{"formula": "Pu3Si2", "sg": "P2_1/c", "xc": "r2SCAN", "electrons per atom (filled shells, Pu 6d)": 2.3, "band centre from the Fermi level (filled shells, Pu 6d) [eV]": -2.25, "electrons per atom (filled shells, Pu 5f)": 5.3, "band centre from the Fermi level (filled shells, Pu 5f) [eV]": -1.12, "electrons per atom (filled shells, Si 3p)": 2.6, "band centre from the Fermi level (filled shells, Si 3p) [eV]": -2.23}
{"formula": "Sr3Cu2", "sg": "R-3", "xc": "r2SCAN", "electrons per atom (filled shells, Cu 3d)": 9.9, "band centre from the Fermi level (filled shells, Cu 3d) [eV]": -2.88}
{"formula": "KNaTlI3", "sg": "P21/m", "xc": "r2SCAN+rVV10", "electrons per atom (filled shells, K 3p)": 6.0, "band centre from the valence band top (filled shells, K 3p) [eV]": -13.18, "electrons per atom (filled shells, Tl 6s)": 1.9, "band centre from the valence band top (filled shells, Tl 6s) [eV]": -4.07, "electrons per atom (filled shells, Tl 6p)": 1.0, "electrons per atom (filled shells, I 5p)": 5.5}
{"formula": "Pd3Te", "sg": "I-4", "xc": "r2SCAN", "electrons per atom (filled shells, Pd 4d)": 9.3, "band centre from the Fermi level (filled shells, Pd 4d) [eV]": -2.81, "electrons per atom (filled shells, Te 5s)": 1.7, "band centre from the Fermi level (filled shells, Te 5s) [eV]": -12.95, "electrons per atom (filled shells, Te 5p)": 3.9, "band centre from the Fermi level (filled shells, Te 5p) [eV]": -5.33}
{"formula": "ZnVTeO6", "sg": "C2/c", "xc": "r2SCAN", "electrons per atom (filled shells, Te 5p)": 1.2, "band centre from the valence band top (filled shells, Te 5p) [eV]": -6.94, "electrons per atom (filled shells, O 2p)": 5.0, "band centre from the valence band top (filled shells, O 2p) [eV]": -4.12}
{"formula": "SrCa3Zn8", "sg": "R3m", "xc": "r2SCAN", "electrons per atom (filled shells, Zn 3d)": 10, "band centre from the Fermi level (filled shells, Zn 3d) [eV]": -7.27}
{"formula": "Y5AlTe4", "sg": "I4/m", "xc": "r2SCAN+rVV10", "electrons per atom (filled shells, Te 5p)": 4.5, "band centre from the Fermi level (filled shells, Te 5p) [eV]": -4.33}
{"formula": "NiC6N2H4Br2", "sg": "Pmc2_1", "xc": "r2SCAN+rVV10", "electrons per atom (filled shells, Ni 3d)": 8.4, "band centre from the valence band top (filled shells, Ni 3d) [eV]": -2.05, "electrons per atom (filled shells, C 2p)": 2.5, "band centre from the valence band top (filled shells, C 2p) [eV]": -5.69, "electrons per atom (filled shells, N 2p)": 3.4, "band centre from the valence band top (filled shells, N 2p) [eV]": -5.25}
{"formula": "Rb3Na2LiI6", "sg": "C2/m", "xc": "r2SCAN+rVV10", "electrons per atom (filled shells, Rb 4p)": 6.0, "band centre from the valence band top (filled shells, Rb 4p) [eV]": -9.65, "electrons per atom (filled shells, I 5p)": 5.7, "band centre from the valence band top (filled shells, I 5p) [eV]": -0.76}
{"formula": "RbMnAuS2", "sg": "Cmme", "xc": "r2SCAN+rVV10", "electrons per atom (filled shells, S 3p)": 5.0, "band centre from the valence band top (filled shells, S 3p) [eV]": -3.16}
{"formula": "LaCuAg", "sg": "C2/m", "xc": "r2SCAN", "electrons per atom (filled shells, La 5d)": 2.4, "band centre from the Fermi level (filled shells, La 5d) [eV]": -2.12, "electrons per atom (filled shells, La 4f)": 0.2, "band centre from the Fermi level (filled shells, La 4f) [eV]": -1.85, "electrons per atom (filled shells, Cu 3d)": 9.7, "band centre from the Fermi level (filled shells, Cu 3d) [eV]": -3.16}
{"formula": "ScMg2Ag2", "sg": "Cmmm", "xc": "r2SCAN", "electrons per atom (filled shells, Sc 3d)": 2.0, "band centre from the Fermi level (filled shells, Sc 3d) [eV]": -1.83, "electrons per atom (filled shells, Ag 4d)": 9.8, "band centre from the Fermi level (filled shells, Ag 4d) [eV]": -5.42}
{"formula": "Cs2Lu7CCl18", "sg": "R-3", "xc": "r2SCAN+rVV10", "electrons per atom (filled shells, Cs 5p)": 6.0, "band centre from the Fermi level (filled shells, Cs 5p) [eV]": -10.03, "electrons per atom (filled shells, Lu 5d)": 1.5, "band centre from the Fermi level (filled shells, Lu 5d) [eV]": -5.58, "electrons per atom (filled shells, Lu 4f)": 14, "band centre from the Fermi level (filled shells, Lu 4f) [eV]": -6.39}
{"formula": "Ag2MnSnCl6", "sg": "R-3", "xc": "r2SCAN+U+rVV10", "electrons per atom (filled shells, Ag 4d)": 9.9, "band centre from the valence band top (filled shells, Ag 4d) [eV]": -1.91, "electrons per atom (filled shells, Mn 3d)": 5.2, "band centre from the valence band top (filled shells, Mn 3d) [eV]": -3.38, "electrons per atom (filled shells, Sn 5s)": 2.0, "band centre from the valence band top (filled shells, Sn 5s) [eV]": -4.72}
{"formula": "LaCdSbO", "sg": "P4/nmm", "xc": "r2SCAN", "electrons per atom (filled shells, La 5d)": 1.3, "band centre from the valence band top (filled shells, La 5d) [eV]": -4.25, "electrons per atom (filled shells, La 4f)": 0.2, "band centre from the valence band top (filled shells, La 4f) [eV]": -3.36, "electrons per atom (filled shells, Cd 4d)": 10, "band centre from the valence band top (filled shells, Cd 4d) [eV]": -9.48}
{"formula": "Mn7Al12", "sg": "P-1", "xc": "r2SCAN", "electrons per atom (filled shells, Mn 3d)": 5.9, "band centre from the Fermi level (filled shells, Mn 3d) [eV]": -2.17, "electrons per atom (filled shells, Al 3p)": 2.3, "band centre from the Fermi level (filled shells, Al 3p) [eV]": -3.74}